Calculated properties

Task: estimate the PBE0-D3(BJ) result for gaseous Sr(thd)2 (thd: 2,2,6,6-tetramethyl-3,5-heptanedionato).
Answer: Sr-O distance (centre to ligand) 2.367 Å, intrinsic atomic orbital charge on the central Sr 1.85 e and Bader charge on the central Sr 1.71 e

Task: estimate the PBE0-D3(BJ) result for gaseous Sr(acac)2 (acac: acetylacetonato).
Answer: Sr-O distance (centre to ligand) 2.374 Å, intrinsic atomic orbital charge on the central Sr 1.84 e and Bader charge on the central Sr 1.71 e